Calculated properties

Within r²SCAN, B_i in cubic wolfram (W) [No. 223] (p(B2H6) = p(H2) = 1 bar, assuming no compound formation) (remark: this method missed its lab check on heats of solution) is found to have a common logarithm of the equilibrium B-to-host atom ratio in solid solution at 100 °C of -19.1, a common logarithm of the equilibrium B-to-host atom ratio in solid solution at 400 °C of -8.1 and a common logarithm of the equilibrium B-to-host atom ratio in solid solution at 800 °C of -2.8.